First-principles data

formula, symmetry, system, method, remark, result
SiC, P63mc, "substitutional Ge on the Si site at the (4,1) stacking fault on the (0001) plane, 4H polytype, Zhdanov numbers counted towards the Si face, charge 0, relative to its hexagonal site in the bulk", r2SCAN (VASP), not checked against measurements, "segregation energy in a cubic-stacked layer 0.3 Å from the fault centre towards the cation face 0.020 eV; segregation energy E_seg (negative if favorable) in locally cubic stacking, 2.2 Å from the fault center on the anion-face side 0.018 eV; segregation energy in a hexagonally stacked layer 2.8 Å from the fault centre towards the cation face 0.001 eV; segregation energy E_seg (negative if favorable) in locally cubic stacking, 4.7 Å from the fault center on the anion-face side 0.031 eV; segregation energy E_seg (negative if favorable) in locally cubic stacking, 9.8 Å from the fault center on the anion-face side 0.034 eV"
InP, F-43m, "bismuth on a phosphorus site at a coherent twin boundary (CTB) on (111), a rotation twin, charge 0, relative to its site in the bulk", PBEsol on rescaled r2SCAN geometries (VASP), not checked against measurements, "segregation energy in a hexagonally stacked layer 1.3 Å from the fault centre towards the cation face -0.008 eV; segregation energy E_seg (negative if favorable) in locally cubic stacking, 2.1 Å from the fault center on the anion-face side 0.000 eV"
Ge, Fd-3m, "interstitial Cr at the intrinsic stacking fault on (111), charge +1, relative to its lowest site in the bulk", HSE06 on r2SCAN geometries (VASP), not checked against measurements, E_site at d = 1.6 Å from the fault center (next to 6 Ge) -0.127 eV
GaAs, F-43m, "sodium interstitial at an intrinsic-type stacking fault with (111) fault plane, charge +1, relative to its lowest site in the bulk on the polar fault's lower-energy side", PBEsol on rescaled r2SCAN geometries (VASP), not checked against measurements; uncertain by about 0.005 eV from the potential step across the fault, "defect site energy at a distance of 1.6 Å from the central plane of the fault in the cation-face direction (coordination: 3 Ga, 3 As) -0.427 eV"
AlP, F-43m, "Cd substituting for Al at an intrinsic stacking fault (ISF) on (111), charge -1, relative to its site in the bulk on the polar fault's lower-energy side", HSE06 on r2SCAN geometries (VASP), not checked against measurements; uncertain by about 0.005 eV from the potential step across the fault, segregation energy in a hexagonally stacked layer 0.4 Å from the fault centre towards the cation face 0.003 eV; site energy at 2.8 Å from the fault center toward the anion face (hexagonal stacking) -0.021 eV
InSb, F-43m, "Tl on In's site at the intrinsic stacking fault on (111), charge 0, relative to its site in the bulk", r2SCAN (VASP), not checked against measurements, "segregation energy in a hexagonally stacked layer 0.5 Å from the fault centre towards the cation face 0.001 eV; site energy at 3.3 Å from the fault center toward the anion face (hexagonal stacking) -0.004 eV; segregation energy in a cubic-stacked layer 4.3 Å from the fault centre towards the cation face 0.003 eV; segregation energy E_seg (negative if favorable) in locally cubic stacking, 7.1 Å from the fault center on the anion-face side -0.004 eV"
GaP, F-43m, "C substituting for P at an intrinsic stacking fault (ISF) on (111), charge -1, relative to its site in the bulk on the polar fault's lower-energy side", HSE06 on r2SCAN geometries (VASP), not checked against measurements; uncertain by about 0.005 eV from the potential step across the fault, site energy at 0.4 Å from the fault center toward the anion face (hexagonal stacking) 0.044 eV; segregation energy in a hexagonally stacked layer 2.8 Å from the fault centre towards the cation face 0.033 eV; segregation energy in a cubic-stacked layer 5.9 Å from the fault centre towards the cation face 0.004 eV
Si, Fd-3m, "interstitial silver at a coherent (111) twin boundary, charge +1, relative to its lowest site in the bulk", HSE06 on r2SCAN geometries (VASP), not checked against measurements, E_site at d = 0.0 Å from the fault center (next to 6 Si) -0.241 eV
Al, Fm-3m, "silver on an aluminum site at a coherent twin boundary (CTB) on (111), relative to its site in the bulk", r2SCAN (VASP), not checked against measurements, site energy at 0.0 Å from the fault center (hexagonal stacking) -0.006 eV; site energy at 2.3 Å from the fault center (cubic stacking) 0.040 eV; site energy at 4.6 Å from the fault center (cubic stacking) -0.011 eV; site energy at 6.9 Å from the fault center (cubic stacking) -0.002 eV